First-principles data

| crystal | space group | case | method | remark | result |
|---|---|---|---|---|---|
| LiFeN | No. 31 | - | SevenNet-0 (machine-learned potential) | - | volume 9 Å³ per atom |
| Ru8Cu | No. 139 | - | DFT-PBEsol | - | minimum optical phonon frequency ω_min at the Γ point (imaginary modes negative) 143.4 1/cm |
| Cu7Fe | No. 139 | - | EAM (force field) | - | bulk modulus 137 GPa |
| NaSn2As2 | No. 166 | +1.5% axial strain in the [1-100] direction | DFT-PBEsol | - | DOS near EF (about ±0.2 eV) 0.320 states/eV per atom; elastic strain energy 0.942 meV/atom; uniaxial normal stress (compression negative) 0.735 GPa |
| Sn2SeTe | - | sheet, -2.4% biaxial strain in its plane | DFT-HSE06 | - | theoretical band gap Eg 0.4 eV |
| Zn2Ge2Sb3P | C2 | - | DFT (LDA) | doubtful: it includes the strain energy of another functional's geometry | formation energy from the elements 0.0 eV/atom |
| VSn4Se10 | No. 164 | - | DFT (LDA) | - | net magnetic moment μ 0.1 Bohr magnetons per atom |
| FeRuAg2O8 | No. 82 | - | DFT (LDA) | - | DOS near EF (about ±0.4 eV) 0.360 states/eV per atom; spin polarization ratio near the Fermi energy 24.43 %; largest atomic spin magnetic moment 0.782 μ_B |